compound; space group; system; functional; remark; result
bare Rh(111); -; "surface Rh atom (bonded to 9 Rh, and to F of the adsorbate; level with the adsorbate-free surface's top heavy atom; one of 2 alike) beside intact adsorbed TaF5, coverage 1.01 per nm²"; r2SCAN on r2SCAN+rVV10 geometries; -; "Q_Bader of Rh (ground state) 0.13 e; Q_Bader of Rh (final state, incl. core-hole charge) 0.00 e"
gas-phase ion-pair formation e⁻ + SnCl3(OSiMe3) → SnCl2(OSiMe3)⁺ (rearranged) + Cl⁻ + e⁻; -; -; PBE0-D3(BJ)//ωB97X-D3(BJ); not checked against measurements; thermochemical threshold at 0 K 6.81 eV
zinc-blende BP; F-43m; In on B's site, neutral; r2SCAN meta-GGA; -; direction-independent on-site spring constant k of indium 20.1 eV/Å²
hydrogen transfer from adsorbed Ta(NH2)I3 to the N-terminated ε-TaN(10-11) surface to form adsorbed Ta(NH)I3; -; -; rev-vdW-DF2; "this method missed its lab check; the barrier may be far too high, as the path may not begin at the reactant's lowest pose; no saddle was found on the path; a reactant or product has no intact minimum; further bonds break past the saddle"; proposed-path barrier height above the adsorbed initial state 0.69 eV